PBEsol gives MgLaPd2Ge2 in P-3m1 an E_f of -0.81 eV per atom.
HSE06 gives Be2PbS3 in P-3m1 (remark: doubtful: it includes the strain energy of another functional's geometry) an E_f of -0.41 eV per atom.
r2SCAN+SOC gives Y6ZnAg in I4/mmm an E_f of -0.15 eV per atom.
BEEF-vdW gives Al7P4Sb2As in P1 an E_f of -0.45 eV per atom.
r2SCAN+D3(BJ)-ATM predicts that ScSb2S4Br in C2/m (remark: doubtful: it includes the strain energy of another functional's geometry) has an E_f of -1.06 eV per atom.
r2SCAN gives BaAgCuZn in R3m an E_f of -0.15 eV per atom.
r2SCAN gives CsNa2Au3 in P4/mmm an E_f of -0.28 eV per atom.
r2SCAN-L predicts that TiMoN2 in P-6 has an E_f of -1.15 eV per atom.
HSE06 predicts that Au2SiBi2 in P21/m has an E_f of 0.13 eV per atom.
PBEsol predicts that InGa3PBi3 in Pmm2 has an E_f of 0.04 eV per atom.
PET-OMat-S (machine-learned potential) predicts that ScPt2 in I4/mmm has an E_f of -0.92 eV per atom.
MACE-MPA-0 (machine-learned potential) predicts that LaRh2B2O in I4/mmm has an E_f of -1.31 eV per atom.
HSE06 gives MgLaAg2Cu2 in P-3m1 an E_f of -0.16 eV per atom.
r2SCAN gives ZnCdHg3STe4 in Cm an E_f of -0.35 eV per atom.
MACE-MPA-0 (machine-learned potential) predicts that K3AlGa2O6 in C2/m has an E_f of -2.03 eV per atom.
r2SCAN+D3(BJ) gives Al2SSe2 in Cc an E_f of -1.09 eV per atom.
rSCAN predicts that CdHgZn2S4 in R3m (remark: doubtful: it includes the strain energy of another functional's geometry) has an E_f of -0.70 eV per atom.
r2SCAN+rVV10 gives Pb2Cd2SeSTe2 in Pm an E_f of -0.55 eV per atom.
vdW-DF2 gives CaSnS3 in Pnma an E_f of -1.15 eV per atom.
r2SCAN+D4 predicts that CdZn6Se7 in R3m (remark: doubtful: it includes the strain energy of another functional's geometry) has an E_f of -0.81 eV per atom.
AM05 gives Ca6GeO8 in Fm-3m (remark: doubtful: it includes the strain energy of another functional's geometry) an E_f of -2.70 eV per atom.
PBEsol predicts that Y2AgSi in Fm-3m has an E_f of -0.51 eV per atom.
HSE06 gives Mg3Sb2O8 in R-3m an E_f of -1.98 eV per atom.
mBEEF gives Ti2WAl3 in P-3m1 an E_f of -0.25 eV per atom.
r2SCAN+rVV10 predicts that ZrRuI6 in P31m has an E_f of -1.03 eV per atom.
MACE-MPA-0 (machine-learned potential) predicts that InGaAlSb3 in Cm has an E_f of -0.14 eV per atom.
HSE06 gives Ti3AlN2 in P63/mmc (remark: doubtful: it includes the strain energy of another functional's geometry) an E_f of -1.46 eV per atom.
LDA predicts that ZrPtO4 in I41md (remark: doubtful: it includes the strain energy of another functional's geometry) has an E_f of -2.28 eV per atom.
PBEsol gives LuAlTa2O8 in Cmmm an E_f of -3.06 eV per atom.
PBEsol predicts that TaMoSi2 in Pmm2 has an E_f of -0.32 eV per atom.
r2SCAN gives In3GaAl2As6 in P3m1 an E_f of -0.45 eV per atom.
r2SCAN predicts that Mg2Cu3Zn3 in Amm2 has an E_f of -0.06 eV per atom.